Calculated properties

## SiO2 on (001) silicon (model 3), regular Si-Si bond with added F (charge 0; spin moment 1 μB; 0.5 Å into the Si from the interface; nearest its centre are Si at 0.6 Å, O at 1.2 Å and O at 1.9 Å) in a stack
PBEsol on HSE06 geometries results
remark: atoms' shifts narrowly missed their lab check; one small model of the interface; the passivant doesn't stay bonded at the defect; the named bond stays whole, and another breaks
initial-state O 1s BE with the defect minus that without it, for one atom 6.2 Å from the defect center: 0.21 eV